[LAK on r2SCAN geometries] amorphous InGaZnO4 cooled from the melt at 3 K/ps, O atom (bonded to 1 In, 1 Ga and 2 Zn; 2.85 Å from the defect) at an O vacancy (charge +2; the missing O was bonded to 3 Ga; nearest metals Ga at 1.7 Å, Ga at 2.1 Å, Ga at 2.7 Å, Ga at 2.7 Å and In at 3.3 Å) (remark: such values missed their lab check; a learned potential made the glass; includes a lasting rearrangement of the glass): quadrupole coupling C_Q of ¹⁷O = -2.50 MHz
[LAK on r2SCAN geometries] amorphous In-Ga-Zn oxide (In:Ga:Zn = 1:1:4), O atom (bonded to 1 In and 3 Zn; 3.12 Å from the defect) at interstitial H (charge -1; as a hydroxyl; nearest metals Zn at 2.2 Å, Zn at 2.7 Å, In at 2.7 Å, Zn at 2.7 Å and Zn at 2.8 Å) (remark: such values missed their lab check; a learned potential made the glass; it may ionize in a larger cell; metals trap two of the electrons, and in HSE06 such forms are almost never as stable as charge +1): quadrupole coupling C_Q of ¹⁷O = 3.17 MHz
[LAK on r2SCAN geometries] amorphous 2:1:2 indium-gallium-zinc oxide, O atom (bonded to 3 In and 1 Ga at 2.08 to 2.25 Å), quenched, defect-free, sample ID 3 (remark: such values missed their lab check; a learned potential made the glass): quadrupole coupling C_Q of ¹⁷O = 1.76 MHz
[r2SCAN meta-GGA] amorphous In-Ga-Zn oxide (In:Ga:Zn = 4:1:1), O atom (bonded to 2 In and 2 Ga; 3.67 Å from the defect) at an O vacancy holding one H (charge +1; as H on metal; the missing O was bonded to 3 In and 1 Zn; nearest metals In at 2.0 Å, In at 2.2 Å, Zn at 2.3 Å, In at 2.4 Å and Zn at 3.2 Å) (remark: such values missed their lab check; a learned potential made the glass): quadrupole coupling C_Q of ¹⁷O = 3.54 MHz, field-gradient asymmetry η = 0.23
[r2SCAN meta-GGA] amorphous In-Zn oxide (In:Zn = 1:1), O atom (bonded to 3 In and 1 Zn at 2.09 to 2.22 Å), defect-free, quenched sample 4 (remark: such values missed their lab check; a learned potential made the glass): quadrupole coupling C_Q of ¹⁷O = -2.04 MHz, field-gradient asymmetry η = 0.41
[r2SCAN meta-GGA] amorphous form of In2O3, O atom (bonded to 3 In; 3.00 Å from the defect) at an O vacancy (charge 0; the missing O was bonded to 4 In; nearest metals In at 2.0 Å, In at 2.0 Å, In at 2.4 Å, In at 2.7 Å and In at 4.0 Å) (remark: such values missed their lab check; a learned potential made the glass; it may ionize in a larger cell): quadrupole coupling C_Q of ¹⁷O = 6.21 MHz, field-gradient asymmetry η = 0.16
[HSE06 on r2SCAN geometries] amorphous 2:2:1 indium-gallium-zinc oxide, O atom (of a hydroxyl; neighbours In at 2.22 Å (which has 5 O), In at 2.28 Å (6 O), In at 2.42 Å (5 O); H at 0.973 Å; 0.97 Å from the defect) at interstitial H (charge +1; as a hydroxyl; nearest metals In at 2.6 Å, In at 2.8 Å, In at 2.9 Å, In at 3.0 Å and Ga at 3.1 Å) (remark: such values missed their lab check; a learned potential made the glass): quadrupole coupling C_Q of ¹⁷O = -5.65 MHz, field-gradient asymmetry η = 0.54
[HSE06 on r2SCAN geometries] amorphous 5:1:6 indium-gallium-zinc oxide, O atom (bonded to 2 In and 2 Zn; 3.07 Å from the defect) at an O vacancy holding one H (charge -1; as H on metal; the missing O was bonded to 2 In and 2 Zn; nearest metals In at 1.6 Å, In at 1.9 Å, In at 2.5 Å, Zn at 2.5 Å and Zn at 2.8 Å) (remark: such values missed their lab check; a learned potential made the glass; it may ionize in a larger cell; metals trap two of the electrons, and in HSE06 such forms are almost never as stable as charge +1; includes a lasting rearrangement of the glass; the sign means little, as η is near 1): quadrupole coupling C_Q of ¹⁷O = -2.87 MHz
[r2SCAN meta-GGA] amorphous oxide of In and Ga in the atomic ratio 1:2, O atom (bonded to 2 In and 1 Ga at 1.84 to 2.21 Å) (the lower in coupling of 2 such), quenched, defect-free, sample ID 2 (remark: such values missed their lab check; a learned potential made the glass): quadrupole coupling C_Q of ¹⁷O = 4.67 MHz, field-gradient asymmetry η = 0.48
[r2SCAN with semicore states] amorphous 1:1:2 indium-gallium-zinc oxide, O atom (bonded to 4 Zn at 1.93 to 2.04 Å), quenched, defect-free, sample ID 5 (remark: such values missed their lab check; a learned potential made the glass): quadrupole coupling C_Q of ¹⁷O = 1.58 MHz
[HSE06 on r2SCAN geometries] amorphous In-Ga-Zn oxide (In:Ga:Zn = 5:1:3), O atom (bonded to 3 In and 1 Zn; to 3 In without the defect; 3.92 Å from the defect) at an O vacancy (charge 0; the missing O was bonded to 2 In, 1 Ga and 1 Zn; nearest metals Ga at 1.8 Å, In at 2.1 Å, In at 2.1 Å, Zn at 2.5 Å and Ga at 3.5 Å) (remark: such values missed their lab check; a learned potential made the glass): quadrupole coupling C_Q of ¹⁷O = -2.66 MHz
[LAK on r2SCAN geometries] amorphous In-Ga oxide (In:Ga = 3:1), O atom (bonded to 4 In; 3.89 Å from the defect) at an O vacancy (charge +2; the missing O was bonded to 3 In; nearest metals In at 2.3 Å, In at 2.4 Å, In at 2.5 Å, In at 2.8 Å and Ga at 3.7 Å) (remark: such values missed their lab check; a learned potential made the glass; the sign means little, as η is near 1): quadrupole coupling C_Q of ¹⁷O = -1.92 MHz
[LAK on r2SCAN geometries] amorphous 1:3:2 indium-gallium-zinc oxide, O atom (bonded to 1 In and 2 Ga; 2.69 Å from the defect) at an O vacancy holding two H (charge 0; as two H on metals; the missing O was bonded to 2 In, 1 Ga and 1 Zn; nearest metals In at 1.6 Å, Ga at 1.8 Å, Zn at 2.7 Å, In at 3.3 Å and Ga at 3.8 Å) (remark: such values missed their lab check; a learned potential made the glass; the structure isn't a minimum in HSE06; includes a lasting rearrangement of the glass): quadrupole coupling C_Q of ¹⁷O = 3.71 MHz
[HSE06 on r2SCAN geometries] amorphous form of Ga2O3, O atom (bonded to 3 Ga; 2.65 Å from the defect) (the lower in coupling of 2 such) at interstitial H (charge -1; as H on metal; nearest metals Ga at 1.6 Å, Ga at 2.8 Å, Ga at 2.9 Å, Ga at 3.0 Å and Ga at 3.2 Å) (remark: such values missed their lab check; a learned potential made the glass; usually not the lowest form at this charge; the sign means little, as η is near 1): quadrupole coupling C_Q of ¹⁷O = 5.17 MHz
[r2SCAN meta-GGA] amorphous In-Ga oxide (In:Ga = 1:5), O atom (bonded to 1 In and 3 Ga; 2.67 Å from the defect) at an O vacancy holding one H (charge -1; as H on metal; the missing O was bonded to 3 Ga; nearest metals Ga at 1.6 Å, In at 1.8 Å, Ga at 2.1 Å, Ga at 3.1 Å and Ga at 3.4 Å) (remark: such values missed their lab check; a learned potential made the glass; metals trap two of the electrons, and in HSE06 such forms are almost never as stable as charge +1): quadrupole coupling C_Q of ¹⁷O = 2.22 MHz, field-gradient asymmetry η = 0.64
[LAK on r2SCAN geometries] amorphous 2:1:1 indium-gallium-zinc oxide, O atom (bonded to 2 In and 1 Ga at 1.82 to 2.23 Å), quenched, defect-free, sample ID 1 (remark: such values missed their lab check; a learned potential made the glass): quadrupole coupling C_Q of ¹⁷O = 4.07 MHz
[LAK on r2SCAN geometries] amorphous 1:3:6 indium-gallium-zinc oxide, O atom (bonded to 2 Ga and 2 Zn; 3.13 Å from the defect) at an O vacancy (charge 0; the missing O was bonded to 1 Ga and 3 Zn; nearest metals Zn at 2.1 Å, Zn at 2.1 Å, Zn at 2.5 Å, Ga at 2.6 Å and Ga at 3.1 Å) (remark: such values missed their lab check; a learned potential made the glass): quadrupole coupling C_Q of ¹⁷O = 1.93 MHz
[r2SCAN meta-GGA] amorphous 3:1:2 indium-gallium-zinc oxide, O atom (bonded to 4 In; 2.89 Å from the defect) at an O vacancy holding two H (charge +2; as one H on metal and a hydroxyl; the missing O was bonded to 2 In, 1 Ga and 1 Zn; nearest metals In at 2.0 Å, In at 2.2 Å, Ga at 2.2 Å, Zn at 2.9 Å and Ga at 3.4 Å) (remark: such values missed their lab check; a learned potential made the glass): quadrupole coupling C_Q of ¹⁷O = 1.82 MHz, field-gradient asymmetry η = 0.44
[HSE06 on r2SCAN geometries] amorphous In-Ga-Zn oxide (In:Ga:Zn = 10:1:1), O atom (bonded to 3 In; 2.83 Å from the defect) at interstitial H (charge -1; as a hydroxyl; nearest metals In at 2.6 Å, In at 2.6 Å, In at 2.6 Å, In at 2.7 Å and In at 3.4 Å) (remark: such values missed their lab check; a learned potential made the glass; it may ionize in a larger cell; metals trap two of the electrons, and in HSE06 such forms are almost never as stable as charge +1): quadrupole coupling C_Q of ¹⁷O = 6.10 MHz
[HSE06 on r2SCAN geometries] amorphous In-Ga-Zn oxide (In:Ga:Zn = 1:2:1), O atom (bonded to 2 In and 1 Ga; 3.45 Å from the defect) at an O vacancy holding one H (charge +1; as H on metal; the missing O was bonded to 1 In and 2 Ga; nearest metals Ga at 1.8 Å, In at 1.9 Å, Ga at 2.2 Å, Ga at 3.6 Å and Ga at 3.7 Å) (remark: such values missed their lab check; a learned potential made the glass; includes a lasting rearrangement of the glass): quadrupole coupling C_Q of ¹⁷O = 5.26 MHz